With DFT (r2SCAN), we obtain for La3 Mn2 O12 Sr1 Ta2 (P1, no. 1) a bulk elastic modulus of 153 GPa.
With DFT (r2SCAN), we obtain for L12 ScPt3 (Pm-3m) a bulk elastic modulus of 219 GPa.